Computed values

r²SCAN-D4//ωB97X-D3(BJ) run on reaction V(SH)3(g) → V(SH)2(g) + SH(g) (remark: not checked against measurements) finished: 0 K bond dissociation energy = 3.16 eV
DD-PBE0 run on amorphous indium zinc oxide (1:1 In:Zn) with one O replaced by F (remark: a learned potential made the glass; not checked against measurements; some sites trap no further electrons; some of its traps are shallow in r2SCAN, and may ionise in a larger cell) finished: standard deviation over sites of the Fermi level at which charge states +1 and -1 have equal formation energy = 0.58 eV
RPBE on r²SCAN geometries run on bare W(100), one impact of a neutral 25 eV He atom, incident along the normal, on a line that passes 0.70 Å from W at the top and 1.57 Å from W 1.5 Å below the top, slab at 0 K, at the moment of the greatest force on the projectile (remark: not checked against measurements; one trajectory, not a mean) finished: system potential energy measured from that of the unperturbed target and the free projectile = 15.45 eV
DFT (r2SCAN) run on wurtzite AlN with Lu on 33.3% of the cation sites, (0001) film at +1% biaxial strain, one quasi-random Al32Lu16N48 cell (remark: not checked against measurements) finished: open-circuit LA velocity along c, v_L^D = 6.56 km s⁻¹
r²SCAN+rVV10 run on RP Ba3Ti2O7, (001) epilayer with -2% biaxial strain, sp. gr. I4/mmm (remark: not checked against measurements) finished: O character of the VBM = 0.97, normalised weight w_Ti at the conduction band edge = 0.96
optB88-vdW//rev-vdW-DF2 run on elementary step CH2CH(ad) → CH2(ad) + CH(ad) on TiSi(210) terminated by Si atoms (axis order b < c < a) (remark: not checked against measurements) finished: surface reaction energy ΔE, each adsorbate in its own cell = 0.15 eV
r²SCAN+rVV10 run on amorphous SiO2, reaction Si-O + HCl → Si-Cl + H-O of one molecule with one Si-O bond, at one 1.63 Å bond picked for a low product, with the attacked Si bonded to 4 O, and the leaving O to 2 Si at an angle of 143° to the bond, before the molecule comes (remark: a learned potential made the glass) finished: net atomic charge on the attacked Si (Bader) = 3.27 e, net Bader charge on the departing O = -1.62 e
rev-vdW-DF2//r²SCAN+rVV10 run on clean (0001) surface of ruthenium, reaction RuO4 → RuO4* (between the inhibitors) at a full inhibitor layer of CF3COOH (bound by CF3COOH → C2O2F3* + ½ H2; 6.3 per nm²), less one molecule per cell,, in-plane cell area 1.57 nm² (remark: not checked against measurements; the inhibitors move aside, over an unknown barrier) finished: reaction energy from the separated reactants to the adsorbed products = -3.72 eV